{"compound": "ordered Mg₀.₅Hg₀.₅O", "space_group": "Pmmn, No. 59", "method": "MACE-MPA-0 (machine-learned potential)", "V/N [Å3/atom]": 13.2}
{"compound": "BaSrMg4Ag6", "space_group": "P6/mmm", "system": "+4.5% biaxial strain in the (10-10) plane", "method": "PBEsol", "V/N [Å3/atom]": 23.9}
{"compound": "Ti5MoCo4", "space_group": "P4/mmm", "system": "+0.75% biaxial strain in the (110) plane", "method": "MACE-MPA-0 (machine-learned potential)", "V/N [Å3/atom]": 13.8}
{"compound": "MgZnCdGe₃As₆", "space_group": "P1, No. 1", "method": "HSE06", "V/N [Å3/atom]": 24.3}